Computed values

DD-RSH-CAM gives a manganese substitutional on titanium in cubic SrTiO₃ in Pm-3m (remark: this charge state isn't settled) a distance from the Mn atom to its nearest neighbour, O (charge -3) of 2.09 Å and a displacement of the Mn atom from the lattice site (charge -3) of 0.00 Å.